First-principles data

inverse perovskite Dy₃InN was studied in DFT (r2SCAN), where its average QTAIM charge of Dy equals 1.38 e, its average QTAIM charge of In equals -2.15 e and its average QTAIM charge of N equals -1.99 e. monoclinic Sr₈PdPtAu₂ (space group P2/m, No. 10) was studied in DFT (r2SCAN), where its average QTAIM charge of Sr equals 1.15 e, its average QTAIM charge of Pd equals -2.30 e, its average QTAIM charge of Pt equals -2.43 e and its average QTAIM charge of Au equals -2.22 e.